With r2SCAN, we obtain for MoZn4Cd2 (I4/mmm) a density of 7.782 g/cm3, a ⟨dNN⟩ of 2.794 Å, an a-axis lattice constant of 5.628 Å, a unit-cell parameter c of 7.846 Å and a mean bond length between the Mo site and its 12 nearest neighbours of 2.801 Å.